Calculated properties

DFT-PBEsol run on amorphous Al2O3 with 7.2 OH/nm², band of the O-H stretch of hydrogen-bonded OH bonded to two Al (the higher in wavenumber of 2 such; one mode per cell), A_cell = 1.1 nm² (remark: such values missed their lab check in r2SCAN+rVV10; one small patch, and a learned potential made the glass) finished: ω_harm = 3331 1/cm
HSE06-D3(BJ)//r2SCAN+rVV10 with a CCSD(T) cluster correction run on Si(111):Br (1 Br per top Si), etch step (*Si)3SiBr + H2O(g) + H2O(g) → (*Si)3Si(OH) + HBr(g) + H2O(g) (H2O replacing Br, with a second H2O as the proton's relay), 1.15 nm² slab model (remark: not checked against measurements) finished: coadsorption energy E_coads of both reactant molecules (negative = bound) = -0.44 eV, overall reaction energy (isolated reactants to isolated products) = 0.18 eV, reaction energy ΔE_r (free reactants to adsorbed products, desorption excluded) = -0.41 eV, desorption energy E_des of both gas-phase products = 0.59 eV
DFT-r2SCAN run on cubic SrTiO3 (Pm-3m) with a 3.7% Ce fraction on the Ti sublattice (6.2×10²⁰ cm⁻³), periodic array of neutral dopants, at the undoped r2SCAN lattice, site symmetry m-3m (remark: not checked against measurements; forms that distort the whole host were lower) finished: interatomic distance from Ce averaged over its first nearest neighbors (1NN) = 2.118 Å, Ce displacement from the substitutional site = 0.00 Å, average nearest-neighbor distance of the replaced atom in the undoped crystal = 1.953 Å
optB88-vdW//rev-vdW-DF2 run on CN adsorbed on Ir(100) (remark: the same calculation in rev-vdW-DF2 missed its lab check) finished: energy of formation from CH4(g), NH3(g) and H2(g) = 1.59 eV
PBEsol ΔSCF on r2SCAN+rVV10 geometries run on bare W(110), C atom (bonded to H and 2 C, and to 2 W of the surface) of intact adsorbed Ru(EtCp)2, coverage 0.88 per nm² (remark: not checked against measurements; partly dissociated, with a bond stretched by over 18%) finished: carbon 1s core-electron binding energy plus the adsorbate-free surface's work function, relative to C bonded to H, 2 C and Ru in gas-phase bis(ethylcyclopentadienyl)ruthenium(II) (1.43, 1.43 and 2.18 Å from its heavy neighbours) = -0.49 eV
r2SCAN + one-dimensional multiphonon theory with HSE06 coupling run on wurtzite aluminum nitride (P6_3mc, no. 186), Al-site Cr, total magnetization (μB): 3 for q = 0, 4 for q = -1 (remark: such values missed their lab check badly, and real capture can be far faster) finished: direct nonradiative multiphonon electron capture cross section at T = 300 K, initial charge state 0 = 4.9e-19 cm²
HSE06 ΔSCF on r2SCAN geometries run on wurtzite gallium nitride, defect pair of Ga-site Al and Ga-site Si, charge +1, atom: Al with 4 N at 1.88 to 1.95 Å, part of the defect (remark: such values missed their lab check, which had only other elements) finished: Al 2p core-level shift with respect to Al_Ga in the 0 charge state = 0.58 eV
harmonic transition-state theory on RPBE//rev-vdW-DF2 run on the reaction CoCp2* → Co(cyclo[CCHCHCHCH])(Cp)* + H* on Co/Si-terminated CoSi(100) precovered with 2.6 N(CH3)2 per nm², 1.56 nm² cell (remark: any barrier to entering the layer is left out; may be too fast, as any rise to the separated fragments isn't counted) finished: log10 of the reactive sticking probability at 300 °C, assuming no blocking by the layer = -15.6
rev-vdW-DF2 run on hydroxylated m-HfO2(-111) (2.3 terminal OH and 2.3 μ-OH per nm²), band of the Ta-O stretch of O bonded to Hf and Ta (one mode per cell) at the reacting site after the step O-H* + TaCl5 → O-TaCl4* + HCl, A_cell = 1.3 nm² (remark: the product may have lower forms) finished: mean bond distance of the stretching bonds = 1.826 Å
r2SCAN ΔSCF on HSE06 geometries run on a-Al2O3 on a-SiO2, O atom (bonded to 1 H at 0.96 Å and 1 Si at 1.61 Å with an angle of 117°; bonded to the added H; 1.8 Å into the amorphous SiO2 from the interface) at interstitial H (charge +1; 2.3 Å into the amorphous SiO2 from the interface) in a stack (remark: atoms' shifts narrowly missed their lab check; one small model of the interface; includes a wider rearrangement of the stack) finished: O 1s binding energy shift with respect to the same atom without the defect = 0.74 eV
DFT-r2SCAN run on Al1 Os1 (Pm-3m, no. 221), substrate-free layer, 2.97 nm thick, parallel to the (110) plane, 14-layer slab finished: electronic density of states at the Fermi energy, N(E_F) = 0.682 states/(eV atom)
PBE0-D3(BJ)/SMD//B3LYP-D4 run on cleavage of Si-O in Si(OH)3-OB(OH)2 (cluster model for borosilicate glass) by HF alongside H3PO4, in water, extra explicit H2O: 3, etchant: 1 mol/L, preassociated, mechanism: associative (remark: this method missed its lab check) finished: overall free-energy barrier ΔG‡ (25 °C, largest climb from the reactants or any earlier minimum) = 63.7 kJ mol⁻¹, log₁₀(k_TST/s⁻¹) per bond (25 °C, [preassociated etchant] = 1 M) = 1.6
optB88-vdW//rev-vdW-DF2 run on Ru(hfac)2(CO)2 adsorbed on Ru(0001) precovered with 15.7 Zn per nm², 1.59 nm² cell, hfac: hexafluoroacetylacetonate (remark: the same calculation in rev-vdW-DF2 missed its lab check on clean surfaces) finished: surface binding energy of the adsorbate, E_b (negative if bound) = -0.66 eV
r2SCAN+rVV10 run on (110) CuCl, ligand transfer Cl* + HCOOH → HCOO* + HCl, which hands HCOO to a top Cu atom (originally bonded to 3 Cl), A = 1.60 nm² per surface cell (remark: the whole slab distorted, so it may not be the real surface) finished: O-Cu separation at the saddle point (bond formed in the reaction) = 2.14 Å, H-Cl separation at the saddle point (bond formed in the reaction) = 1.35 Å, r(H-O) at the TS, bond broken = 1.58 Å, Cl–Cu separation at the saddle point (shortest of 3 bonds broken in the reaction) = 2.52 Å, Cl–Cu separation at the saddle point (longest of 3 bonds broken in the reaction) = 4.44 Å, lower bound on the magnitude of the transition-state imaginary frequency = 130 1/cm
HSE06 ΔSCF on r2SCAN+rVV10 geometries run on hydroxylated α-cristobalite SiO2(101) (single silanols, 4.9 OH/nm²), C atom (bonded to 3 H and C; 2.6 Å above the adsorbate-free surface's top heavy atom) of intact adsorbed AlEt2Cl, θ = 0.61 nm⁻² (remark: its lab check passed, but had no case like this) finished: BE(C 1s) relative to E_vac of the surface prior to adsorption (single-line experimental calibration) = 289.56 eV
DFT-PBEsol run on scandium trialuminide (Pm-3m, no. 221), randomly distributed substitutional Ru on Al sites, 12.0 defects per 100 lattice sites, i.e. 16% of the Al sublattice finished: density = 4.07 g/cc, volume change relative to the perfect crystal with the same number of lattice sites (uncertainty at least 0.5 percentage points) = -2.8 %
a mean-field microkinetic model on rev-vdW-DF2 (worse than guessing on published processes) run on thermal ALD of RuAl on Al/Ru-terminated RuAl(110) from Ru(tmm)(CO)3, then Al(CH3CH(CH2)CH3)3, doses: 10 Pa for 2 s then 100 Pa for 10 s, with 5 s purges, tmm: trimethylenemethane (remark: this model missed its lab check; the model has no sink for the precursor's carbon, so any that stays limits growth; no growth of RuAl, with solid C favoured; that may be false, as this functional puts deposition too far uphill; not yet steady) finished: net number of Al atoms deposited per unit area per cycle at 100 °C = 0.022 atoms/nm², net number of Ru atoms deposited per unit area per cycle at 100 °C = 0.012 atoms/nm²
ωB97M-V//ωB97X-D3(BJ) run on gas-phase dissociation P(NHMe)3 → P(NHMe)2 + NHMe (remark: not checked against measurements) finished: 0 K bond dissociation energy = 3.30 eV
LAK on r2SCAN geometries run on amorphous indium gallium zinc oxide with an atomic ratio of In:Ga:Zn = 1:2:1, In atom (with a share of the trapped electrons; neighbours O at 2.11, 2.11 and 2.24 Å; nearest metal In at 2.91 Å; 3.6 Å from the defect) at an O vacancy holding one H (charge -1; as H on metal; the missing O was bonded to 1 In and 2 Ga; nearest metals Ga at 1.9 Å, Ga at 1.9 Å, Zn at 3.0 Å, Ga at 3.1 Å and Ga at 3.2 Å) (remark: such values missed their lab check, which had only other elements; a learned potential made the glass; it may ionize in a larger cell; metals trap two of the electrons, and in HSE06 such forms are almost never as stable as charge +1; includes a lasting rearrangement of the glass) finished: ¹¹⁵In nuclear quadrupole coupling constant (C_Q) = -343 MHz, quadrupole asymmetry parameter η = 0.73
r2SCAN+rVV10 run on β-Si3N4(0001) surface with 6.0 NH2 groups and 6.0 NH groups per nm², etch step (*N)2Si(OH)2 + H2O(g) + H2O(g) → (*N)Si(OH)3 + *NH + H2O(g) (H2O breaking the Si-N back bond, with a second H2O as the proton's relay; once the site has reacted with 1 H2O; the site also has a dative bond to *NH2), 1.50 nm² slab model (remark: not checked against measurements; other bonds change too) finished: rxn energy (sep. reactants → sep. products, best site found) = -1.68 eV
DFT-r2SCAN run on iridium monosilicide (Pnma, no. 62), Br at an interstitial site, alternative low-energy site, Br kicks out a host Si atom and occupies its site, coordinated by 6 Ir and 2 Si, 0.14 Å from the nearest ideal Si position, with host Si displaced off-lattice (remark: rough, from a coarse k-mesh) finished: relaxation volume ΔV_rel = 23.5 Å^3
LDA on r2SCAN+rVV10 geometries run on a shorted capacitor of monoclinic (P21/c) Hf0.5Zr0.5O2 (001) between Ir(110) electrodes, 8 cation planes thick, ordered alloy, clamped to the polar phase's lattice, twofold axis a along the polar phase's long axis, fcc Ir strained to fit the film, abrupt single-domain model (remark: the same calculation in HSE06 missed its lab check) finished: n-type Schottky barrier height Φ_Bn (mean of the two interfaces) = 1.71 eV, average p-type Schottky barrier height of the two interfaces = 2.06 eV
DFT (LDA) run on bilayer of GaSe-type In2SeTe (Se-In-In-Te from the bottom) on GaSe-type In2SeTe (Te-In-In-Se from the bottom) sliding from AbbA BaaB to AbbA CbbC stacking, anion positions in capital letters, lowest atomic plane first (remark: not checked against measurements) finished: in-plane lattice parameter a constrained to the monolayer value = 4.097 Å, interlayer sliding barrier from the AbbA CbbC stacking = 42.75 meV per unit cell, sliding barrier per area (out of AbbA CbbC stacking) = 2.942 meV/Å², sliding barrier height leaving AbbA BaaB stacking = 19.03 meV per unit cell, peak interlayer shear stress (out of AbbA CbbC stacking) = 636 MPa
r2SCAN + T-matrix and Boltzmann transport run on corundum-type gallium oxide, Mg at an interstitial site, net charge +2 per defect, number density 1 x 10^20/cm^3, scattering by free charge carriers excluded (remark: this method missed its lab check on dopants that give free carriers; the defect's scattering is probably a little low) finished: lattice thermal conductivity perpendicular to the c axis at 300 K = 13.2 W/(m·K), κ_L ∥ c at 300 K = 14.0 W/(m·K)